{"formula": "monoclinic Ba₄Sr₄Y₄Al₃SiO₁₇N₂F", "sg": "Cm, no. 8", "xc": "r2SCAN", "V/N [Å³ per atom]": 14.1}